1. triclinic copper vanadium fluoride (CuVF6) (P-1, #2), (010) slab: r2SCAN meta-GGA surface energy 0.16 J/m2
2. tetragonal Al5SiAs4 (I-4, #82): r2SCAN meta-GGA shear modulus 25 GPa, Young's modulus 67 GPa
3. cubic terbium pyrogermanate (Fd-3m, #227), element: Ge: a learned potential, harmonic, on a structure that the potential relaxed and DFT didn't lowest optical phonon at Γ (negative if imaginary) by a learned potential 69 cm⁻¹, highest phonon at Γ without the LO shift by a learned potential 763 cm⁻¹, lowest phonon among the waves that double the cell (negative if imaginary) by a learned potential 71 cm⁻¹, most imaginary phonon (negative, or 0 if there is none) by a learned potential 0 cm⁻¹, top of the phonon spectrum by a learned potential 785 cm⁻¹, mean phonon frequency by a learned potential 382 cm⁻¹
4. orthorhombic sodium aluminum titanium oxide (NaAlTi7O16) (Pmm2, #25): B3LYP static dielectric constant 24.4
5. cubic intermetallic Fe7Ga4Al20 (Pm-3, #200): r2SCAN, harmonic lowest optical phonon at Γ (negative if imaginary) by r2SCAN 50 cm⁻¹, highest phonon at Γ without the LO shift by r2SCAN 452 cm⁻¹, lowest phonon among the waves that double the cell (negative if imaginary) by r2SCAN 46 cm⁻¹, most imaginary phonon (negative, or 0 if there is none) by r2SCAN 0 cm⁻¹, top of the phonon spectrum by r2SCAN 480 cm⁻¹, mean phonon frequency by r2SCAN 257 cm⁻¹
6. cubic AuGe4P3 (P-43m, #215): HSE06 hybrid DFT calculated band gap 0.00 eV
7. rhombohedral nickel manganese fluoride (NiMn2F6) (R3, #146): r2SCAN+U density 3.88 g/cm³
8. trigonal Y2TmO3BrCl2 (P-3m1, #164): HSE06 hybrid DFT (remark: 4f levels left out) calculated band gap 4.96 eV